decomposition of adsorbed Ir(CO)$_{2}$ to adsorbed Ir(CO) and adsorbed CO on the Ir(211) surface | harmonic transition-state theory on RPBE//rev-vdW-DF2 | log10(k$_{f}$/s⁻¹) at 200 °C 12.4 | log10(k$_{f}$/s⁻¹) at 300 °C 12.5 | log10(k$_{f}$/s⁻¹) at 400 °C 12.5 | log10 of the reverse rate constant in s⁻¹ at 300 °C, per site at unit coverages 7.9
dissociation of adsorbed SiHCl$_{3}$ into adsorbed SiHCl$_{2}$ and Cl on Ru(0001) | harmonic transition-state theory on optB88-vdW//rev-vdW-DF2 (remark: the same calculation in rev-vdW-DF2 missed its lab check on barriers; it probably has a faster way to split; the saddle is mainly another motion than the bond's breaking; further bonds break past the saddle) | log10(k$_{f}$/s⁻¹) at 200 °C 10.0 | log10(k$_{f}$/s⁻¹) at 300 °C 10.4 | log10(k$_{f}$/s⁻¹) at 400 °C 10.8 | log10 of the reverse rate constant in s⁻¹ at 300 °C, per site at unit coverages -12.1 | log10 of the reactive sticking probability at 300 °C -1.0
the reaction Mo(HI)N* → MoN* + HI* on Mo/N-terminated β-Mo2N(001) | harmonic transition-state theory on RPBE//rev-vdW-DF2 | log10(k$_{f}$/s⁻¹) at 200 °C 8.1 | log10(k$_{f}$/s⁻¹) at 300 °C 8.9 | log10(k$_{f}$/s⁻¹) at 400 °C 9.5 | log10 of the reverse rate constant in s⁻¹ at 300 °C, per site at unit coverages 12.1
reaction Ti(CH3C(CH2)CH3)CpCl2* → TiCpCl2* + CH3C(CH2)CH3* on Al-terminated γ-TiAl(110) | harmonic transition-state theory on r²SCAN+rVV10//rev-vdW-DF2 (remark: the same calculation in rev-vdW-DF2 missed its lab check on barriers; the energy of spin polarization is rev-vdW-DF2's; may be too high, as its change with spin is borrowed; no saddle, as the path falls straight to the products; the slab's lower magnetic state isn't used) | log10(k$_{f}$/s⁻¹) at 200 °C 10.4 | log10(k$_{f}$/s⁻¹) at 300 °C 10.9 | log10(k$_{f}$/s⁻¹) at 400 °C 11.3 | log10 of the reverse rate constant in s⁻¹ at 300 °C, per site at unit coverages 0.4
the reaction Rh(chd)* → Rh* + chd* on Rh(211), chd: 1,3-cyclohexadiene | harmonic transition-state theory on RPBE//rev-vdW-DF2 | log10(k$_{f}$/s⁻¹) at 200 °C 3.0 | log10(k$_{f}$/s⁻¹) at 300 °C 4.6 | log10(k$_{f}$/s⁻¹) at 400 °C 5.8 | log10 of the reverse rate constant in s⁻¹ at 300 °C, per site at unit coverages 3.5
elementary step H$_{2}$O* → OH* + H* on F-covered Mo(110) with 10.7 preadsorbed F atoms per nm², 1.12 nm² surface supercell | harmonic transition-state theory on r²SCAN+rVV10//rev-vdW-DF2 (remark: the same calculation in rev-vdW-DF2 missed its lab check on clean surfaces' barriers; the layer has a lower arrangement that the search missed; the barrier may be too high, as the path starts above the reactants' lowest state) | log10(k$_{f}$/s⁻¹) at 200 °C 5.2 | log10(k$_{f}$/s⁻¹) at 300 °C 6.6 | log10(k$_{f}$/s⁻¹) at 400 °C 7.6 | log10 of the reverse rate constant in s⁻¹ at 300 °C, per site at unit coverages -3.4
SiClN(CH$_{3}$)$_{2}$* → SiN(CH$_{3}$)$_{2}$* + Cl* on the Si-terminated TaSi$_{2}$(10$\bar{1}$2) surface | harmonic transition-state theory on RPBE//rev-vdW-DF2 | log10(k$_{f}$/s⁻¹) at 200 °C 7.8 | log10(k$_{f}$/s⁻¹) at 300 °C 8.8 | log10(k$_{f}$/s⁻¹) at 400 °C 9.5 | log10 of the reverse rate constant in s⁻¹ at 300 °C, per site at unit coverages 4.9
I loss from SiFI$_{2}$* to give SiFI* and I* on Si-terminated C49-TiSi$_{2}$(021) (a axis shortest, b axis longest) | harmonic transition-state theory on RPBE//rev-vdW-DF2 (remark: no saddle, as the path falls straight to the products) | log10(k$_{f}$/s⁻¹) at 200 °C 10.7 | log10(k$_{f}$/s⁻¹) at 300 °C 11.0 | log10(k$_{f}$/s⁻¹) at 400 °C 11.2 | log10 of the reverse rate constant in s⁻¹ at 300 °C, per site at unit coverages 4.5
reaction TiBr* → Ti* + Br* on Si-terminated TiSi(210) (axes b < c < a) | harmonic transition-state theory on r²SCAN+rVV10//rev-vdW-DF2 (remark: the same calculation in rev-vdW-DF2 missed its lab check on barriers) | log10(k$_{f}$/s⁻¹) at 200 °C -0.4 | log10(k$_{f}$/s⁻¹) at 300 °C 1.8 | log10(k$_{f}$/s⁻¹) at 400 °C 3.4 | log10 of the reverse rate constant in s⁻¹ at 300 °C, per site at unit coverages 11.8
elementary step CHCC* + * → CH* + C2* on Si-terminated NiSi$_{2}$(111) | harmonic transition-state theory on optB88-vdW//rev-vdW-DF2 (remark: the same calculation in rev-vdW-DF2 missed its lab check on barriers; the surface itself rearranges; a much lower path may exist) | log10(k$_{f}$/s⁻¹) at 200 °C -6.7 | log10(k$_{f}$/s⁻¹) at 300 °C -3.3 | log10(k$_{f}$/s⁻¹) at 400 °C -0.9 | log10 of the reverse rate constant in s⁻¹ at 300 °C, per site at unit coverages 4.6
Al$_{3}$Sc(111), Al/Sc-terminated: cyclo[CH$_{2}$CH$_{2}$CH$_{2}$CH$_{2}$CH$_{2}$]* → cyclo[CH$_{2}$CH$_{2}$CH$_{2}$CH$_{2}$CH]* + H* | harmonic transition-state theory on r²SCAN+rVV10//rev-vdW-DF2 (remark: the same calculation in rev-vdW-DF2 missed its lab check on barriers) | log10(k$_{f}$/s⁻¹) at 200 °C 2.1 | log10(k$_{f}$/s⁻¹) at 300 °C 3.9 | log10(k$_{f}$/s⁻¹) at 400 °C 5.2 | log10 of the reverse rate constant in s⁻¹ at 300 °C, per site at unit coverages 4.2 | log10 of the reactive sticking probability at 300 °C -8.4
surface reaction HF_ad → F_ad + H_ad on the mixed Ru–Si termination of RuSi(110) (structure type CsCl) | harmonic transition-state theory on rev-vdW-DF2 (remark: this method missed its lab check on barriers) | log10(k$_{f}$/s⁻¹) at 200 °C 6.3 | log10(k$_{f}$/s⁻¹) at 300 °C 7.2 | log10(k$_{f}$/s⁻¹) at 400 °C 7.7 | log10 of the reverse rate constant in s⁻¹ at 300 °C, per site at unit coverages 0.8 | log10 of the reactive sticking probability at 300 °C -4.8
CCCCC* → CCCC* + C* on Al/Ir-terminated IrAl(110) | harmonic transition-state theory on optB88-vdW//rev-vdW-DF2 (remark: the same calculation in rev-vdW-DF2 missed its lab check on barriers) | log10(k$_{f}$/s⁻¹) at 200 °C -8.5 | log10(k$_{f}$/s⁻¹) at 300 °C -4.8 | log10(k$_{f}$/s⁻¹) at 400 °C -2.2 | log10 of the reverse rate constant in s⁻¹ at 300 °C, per site at unit coverages -0.3
the reaction H2O* + Cl* → HCl* + OH* on Al-terminated RuAl(100) | harmonic transition-state theory on RPBE//rev-vdW-DF2 (remark: a lower minimum lies just before the saddle) | log10 of the forward rate constant in s⁻¹ at 200 °C, per site at unit coverages 4.0 | log10 of the forward rate constant in s⁻¹ at 300 °C, per site at unit coverages 5.6 | log10 of the forward rate constant in s⁻¹ at 400 °C, per site at unit coverages 6.7
reaction iPr-amd* → CH3CH(CH3)NC(CH3)NC(CH3)CH3* + H* on Ni-terminated δ-Ni2Si(100) (axes b < a < c), iPr-amd: N,N'-diisopropylacetamidinate | harmonic transition-state theory on rev-vdW-DF2 (remark: this method missed its lab check on barriers) | log10(k$_{f}$/s⁻¹) at 200 °C 4.9 | log10(k$_{f}$/s⁻¹) at 300 °C 6.4 | log10(k$_{f}$/s⁻¹) at 400 °C 7.4 | log10 of the reverse rate constant in s⁻¹ at 300 °C, per site at unit coverages 6.2
the reaction SiF2I* → SiFI* + F* on Si-terminated CoSi2(111) | harmonic transition-state theory on RPBE//rev-vdW-DF2 | log10(k$_{f}$/s⁻¹) at 200 °C 7.1 | log10(k$_{f}$/s⁻¹) at 300 °C 8.0 | log10(k$_{f}$/s⁻¹) at 400 °C 8.7 | log10 of the reverse rate constant in s⁻¹ at 300 °C, per site at unit coverages 10.6